We ran GGA-PBEsol on HfPtPdCu in #119 (remark: without LO-TO splitting) and found that its highest optical phonon frequency at Γ is 187 cm^-1.
When Sc4CNO2 in I4/mmm is calculated with SevenNet-0 (machine-learned potential) (remark: without LO-TO splitting), the highest optical phonon frequency at Γ is 530 cm^-1.
We ran SevenNet-l3i5 (machine-learned potential) on Pt2Ni5 in #139 (remark: without LO-TO splitting) and found that its highest optical phonon frequency at Γ is 281 cm^-1.
When Mg2AgInS4 in #8 is calculated with GGA-PBEsol (remark: without LO-TO splitting), the highest optical phonon frequency at Γ is 378 cm^-1.